Computed values

| formula | symmetry | case | functional | remark | result |
|---|---|---|---|---|---|
| Al3AsSb2 | I-4m2 | - | DFT-PBEsol | - | elastic constant C13 44.23 GPa; elastic constant C33 86.89 GPa; elastic constant C44 40.24 GPa; Poisson's ratio (Hill average) 0.271; Vickers hardness (empirical estimate) 4.802 GPa; longitudinal speed of sound in a polycrystal 4.969 km/s |
| orthorhombic BeCdSSe | Pmn2₁, orthorhombic | - | optB88-vdW | doubtful: it includes the strain energy of another functional's geometry | energy of formation -0.81 eV/atom |
| rhombohedral SrBaRbO₆I | R3, rhombohedral | - | MACE-MPA-0 (machine-learned potential) | - | shear modulus (Hill average) 19.69 GPa; Young's modulus (Hill average) 51.61 GPa; elastic constant C11 69.16 GPa; elastic constant C12 18.97 GPa; elastic constant C13 37.87 GPa; elastic constant C33 97.56 GPa |
| antiperovskite InLa₃O | - | - | DFT-r2SCAN | - | energy of formation -1.63 eV/atom |
| cubic Ir₂Si | Fm3̄m, cubic | - | DFT-PBEsol | - | density of states within about 0.2 eV of the Fermi level 0.825 states/eV per atom; mean Fermi velocity 6.573 10⁵ m/s; shear modulus (Hill average) 74.59 GPa; Young's modulus (Hill average) 205.4 GPa; elastic constant C11 474.0 GPa; elastic constant C12 179.7 GPa |
| cubic Ti₂MgO₄ | - | +2% uniaxial deformation along [001], cell otherwise fixed | DFT-r2SCAN | without LO-TO splitting | top optical phonon 630 cm-1 |
| TlCu3S2 | C2/m | - | DFT-HSE06 | - | volume 18.5 Å³/atom |
| orthorhombic RuW₂TiN₂ | Imm2, orthorhombic | - | DFT-HSE06 | - | volume 11.6 Å³/atom |